formula  space group  system  functional  remark  result
AgNiSO4F  P-1, #2  neutral Ni antisite on the S site, 32-atom supercell  DFT-PBEsol  -  total spin magnetic moment of the cell 4 μ_B; maximum site-projected spin moment 1.615 μ_B
AgSnF6  P-1, #2  neutral native F interstitial, 32-atom supercell  DFT-r2SCAN  -  DOS near EF (about ±0.4 eV) 0.354 states/eV per atom
MgYPd4Sn2  R-3m, #166  (10-10) face, 5.3-Å-thick slab  DFT-PBEsol  -  γ_surf 1.19 J/m²
La2Rh2Pd  Immm  (100) surface, 4.6 Å film  r2SCAN+SOC  -  DOS near EF (about ±0.2 eV) 0.501 states/eV per atom
BaLaNiRuO6  I-4  -  DFT-PBEsol  -  DOS near EF (about ±0.2 eV) 0.239 states/eV per atom; spin polarization around the Fermi energy 68.91 %; maximum site-projected spin moment 1.615 μ_B
PdCu2In  P4/mmm, #123  neutral In vacancy, pure-element reservoirs, 32-atom supercell  DFT-HSE06  doubtful: it includes the strain energy of another functional's geometry  E_f 1.55 eV
Nb7Rh6  R-3m, #166  (10-11) face, 8.9-Å-thick slab  DFT-HSE06  doubtful: it includes the strain energy of another functional's geometry  γ_surf 2.69 J/m²
GeSSe  P21/c, #14  -  PET-MAD-S 1.6+D3(BJ) (machine-learned potential)  -  G_VRH 9.06 GPa; Hill-averaged Young's modulus 22.86 GPa; VRH Poisson's ratio 0.262
orpiment (diarsenic trisulfide)  -  Sb replacing S (site 1 of 3), sublattice concentration 1/24  r2SCAN+D3(BJ)  -  ΔE_sub 1.42 eV
HfNi7Mn8  Cmmm  middle pair  r2SCAN+rVV10  -  total spin magnetic moment of the cell 69.42 μ_B; maximum site-projected spin moment 3.826 μ_B
Au2AgZn  P4/mmm, #123  -  PET-OMat-S (machine-learned potential)  -  bulk modulus B0 111 GPa
Hf4NbS10  C2/m  sheet, 1 layer  rVV10  -  DOS near EF (about ±0.2 eV) 0.349 states/eV per atom